We ran HSE06 on an As substitutional on Al in alpha-Al2O3 (R-3c) (total magnetic moment 0 μB for q = -2 and 1 μB for q = -3) (remark: one charge is never the lowest (negative U); from an extrapolated curve; such barriers missed their lab check, and real ones can be far lower) and found that its electron capture barrier from Marcus theory (initial charge state -2) is 0.32 eV.
We ran HSE06 on r2SCAN geometries on an O atom (bonded to 4 In at 2.10 to 2.33 Å) in amorphous ternary oxide containing indium and gallium in a mole ratio of 3 to 1 (quenched sample no. 7, free of defects) (remark: such values missed their lab check; a learned potential made the glass) and found that its ¹⁷O C_Q is -2.83 MHz.
We ran DD-r2SCAN on a complex of a Fe substitutional on Ga and a Sn substitutional on Ga in monoclinic Ga2O3 (ground-state configuration in each charge state) (remark: the supercell may bias an open shell's anisotropy; not checked against measurements) and found that its lowest eigenvalue of the elastic dipole tensor in charge state 0 (positive for lattice expansion) is 11.4 eV, its second-largest principal component of the elastic dipole tensor for charge state 0 (positive if the defect expands the lattice) is 12.6 eV and its P1 in the 0 charge state (elastic dipole principal values ordered P1 ≥ P2 ≥ P3, positive for dilatation of the crystal) is 16.1 eV.
When a free-standing 1.75 nm thick (001) film of TiSi (Pnma) (28 atomic layers, both faces Si/Ti-terminated and cut 1.13 Å above the next Si/Ti layer, 300 K, current along [100]) is calculated with PBEsol on rescaled r2SCAN geometries (remark: not checked against measurements), the Sharvin conductance per unit width with EF shifted by -0.2 eV is 6.00 G₀/nm, the Sharvin conductance per unit width with EF shifted by -0.1 eV is 5.05 G₀/nm, the Sharvin conductance per unit width with EF shifted by +0.1 eV is 4.83 G₀/nm and the Sharvin conductance per unit width with EF shifted by +0.2 eV is 4.78 G₀/nm.
When aqueous Si-Ge scission with OH⁻ as the etching species (SiH2F-GeH3 cluster for SiGe) (plus 3 explicit H2O, etchant conc. 1 M, proceeding associatively) is calculated with LC-ωPBE-D3(BJ)/SMD//B3LYP-D4 (remark: this method missed its lab check; rough, as its top isn't a saddle; ωB97M-V's barriers for Ge and SiGe are far above those from measured etch rates), the ΔG‡ at 25 °C (maximum rise in G from the reactants or any prior minimum) is 31.9 kJ/mol and the per-bond log10 TST rate (rate in s⁻¹) for 1 M etchant at T = 25 °C is 7.2.
When perovskite-phase BaZrO3 with In occupying 1 of the Zr sites and F occupying 1 of the O sites in 8 formula units (lowest in energy of the configurations tested, no applied stress, space group Pm, referred to pseudocubic axes a ≤ b ≤ c) is calculated with LDA (remark: not checked against measurements; the cell is polar, so this may be a frozen ferroelectric's response; includes local shifts around the defects), the ionic polarization P_ion (nominal charges) is 1.7 μC cm⁻².
We ran r2SCAN on PBEsol geometries on randomly distributed substitutional Ta on Ti sites in TiN (Fm-3m) (concentration 24% on the titanium sublattice, 12.0 per 100 sites overall) and found that its approximate relative contribution of titanium to the PDOS at EF is 72 %, its approximate relative contribution of nitrogen to the PDOS at EF is 12 % and its approximate relative contribution of tantalum to the PDOS at EF is 17 %.
When the gas-phase oxidative addition Pt(CH3)2(cod) + SiH2Cl2 → Pt(SiH2Cl)(CH3)2(cod)Cl (cod: 1,5-cyclooctadiene) is calculated with PBE0-D3(BJ)//ωB97X-D3(BJ) (remark: the same calculation in ωB97M-V missed its lab check on activation energies; part of the path wasn't followed, so the barrier may be higher), the relative enthalpy ΔH of the singlet TS at 298 K (separated reactants as zero) is 87.9 kJ/mol.